Calculations on cubic TiC (100) deposited on orthorhombic NdGaO3 (001) with r2SCAN+rVV10 yield a shortest interatomic distance across the interface of 1.46 Å and an interfacial dipole of 0.50 eV.
With r2SCAN+rVV10, we obtain for monoclinic HfTe3 (001) deposited on orthorhombic AlInN2 (100) [wurtzite (11-20)] a shortest interatomic distance across the interface of 3.00 Å and an interfacial dipole of 0.01 eV.
Calculations on orthorhombic ScGe (001) deposited on cubic RbI (100) with r2SCAN+rVV10 yield a shortest interatomic distance across the interface of 3.07 Å and an interfacial dipole of 1.46 eV.
With r2SCAN+rVV10, we obtain for P6222 TaGe2(0001) on P63/mmc BaAgSb(0001) a shortest interatomic distance across the interface of 3.14 Å and an interfacial dipole of 2.90 eV.
Calculations on cubic Au (100) deposited on tetragonal Pb2ZrTiO6 (110) [perovskite (100)] with r2SCAN+rVV10 yield a shortest interatomic distance across the interface of 2.45 Å and an interfacial dipole of 1.42 eV.
Calculations on cubic TiIr3 (100) deposited on orthorhombic Ba2PdF6 (100) with r2SCAN+rVV10 yield a shortest interatomic distance across the interface of 1.94 Å and an interfacial dipole of 0.33 eV.
With r2SCAN+rVV10, we obtain for cubic LuMg (100) deposited on SiO2 (001) [P41212] a shortest interatomic distance across the interface of 2.02 Å.
With r2SCAN+rVV10, we obtain for hexagonal Co (10-10) deposited on monoclinic BiS2 (10-1) a shortest interatomic distance across the interface of 2.20 Å and an interfacial dipole of -0.37 eV.
Calculations on hexagonal PtSb (10-10) deposited on orthorhombic Bi2TeO6 (110) with r2SCAN+rVV10 yield a shortest interatomic distance across the interface of 1.97 Å and an interfacial dipole of -0.45 eV.
Calculations on tetragonal BaNb4O6 (001) deposited on tetragonal CdSiAs2 (101) with r2SCAN+rVV10 yield a shortest interatomic distance across the interface of 2.30 Å and an interfacial dipole of -3.38 eV.
Calculations on P4/mmm SrNb4O6(001) on I-4 InPS4(100) with r2SCAN+rVV10 yield a shortest interatomic distance across the interface of 2.94 Å and an interfacial dipole of -4.05 eV.
With r2SCAN+rVV10, we obtain for hexagonal Sr3GaN3 (0001) deposited on cubic C (111) a shortest interatomic distance across the interface of 1.50 Å.
With r2SCAN+rVV10, we obtain for tetragonal Nb3Si (100) deposited on tetragonal WO3 (001) a shortest interatomic distance across the interface of 2.05 Å and an interfacial dipole of -2.03 eV.
With r2SCAN+rVV10, we obtain for cubic NiMnSb (111) deposited on rhombohedral InSe (0001) a shortest interatomic distance across the interface of 2.37 Å and an interfacial dipole of -1.07 eV.
Calculations on tetragonal MoO2 (100) deposited on orthorhombic Si2CN4 (100) with r2SCAN+rVV10 yield a shortest interatomic distance across the interface of 1.62 Å and an interfacial dipole of -0.49 eV.
Calculations on tetragonal TiSb2 (110) deposited on rhombohedral Ga2O3 (01-12) with r2SCAN+rVV10 yield a shortest interatomic distance across the interface of 1.91 Å and an interfacial dipole of 0.60 eV.